TiAl3 (101) [I4/mmm] contact to SrSi6N8 (100) [Imm2], fit 2; r2SCAN+rVV10 with HSE06 band edges (remark: this method failed a lab check: a barrier's change between two metals on one substrate); electron injection barrier: 1.44 eV; hole injection barrier: 3.00 eV
Fm-3m KCl(100) on P63mc CdSe(10-10); r2SCAN+rVV10 with HSE06 band edges; band offset VBM(film) − VBM(substrate): -2.07 eV; band offset CBM(film) − CBM(substrate): 3.07 eV
Ra3Lu4O9 [R-3m], (01-15) surface; r²SCAN; E_surf: 1.17 J m⁻²
CaSO4 (010) [Cmcm]/BaHCl (001) [P4/nmm] interface; r2SCAN+rVV10; ideal work of separation: 0.219 J m⁻²; shortest distance across the interface: 2.81 Å; interface dipole barrier: -0.243 eV
SiC2N4 (100) [Pn-3m]/RbLuS2 (0001) [R-3m] interface; r2SCAN+rVV10; ideal work of separation: 0.387 J m⁻²; shortest distance across the interface: 2.95 Å; interface dipole barrier: 4.31 eV
ZnO/Mg0.125Cd0.25Zn0.625O on ZnO(10−10); HSE06 + SOC; band offset CBM(second layer) − CBM(first layer): -0.320 eV; calculated band gap Eg of the first layer: 2.47 eV; calculated band gap Eg of the second layer: 2.12 eV
InGaN2 (100) [Pmc2_1] [wurtzite (11-20)]/ZnS (110) [F-43m] interface; r2SCAN+rVV10 with HSE06 band edges; band offset VBM(film) − VBM(substrate): 0.0884 eV; band offset CBM(film) − CBM(substrate): -1.72 eV
AlGaSb (87.5% Al)/AlAsSb (93.75% Sb) heterojunction on GaSb(001); HSE06 + SOC; band offset CBM(second layer) − CBM(first layer): 0.00601 eV; band offset VBM(first layer) − VBM(second layer): 0.102 eV; calculated band gap Eg of the first layer: 1.39 eV; calculated band gap Eg of the second layer: 1.50 eV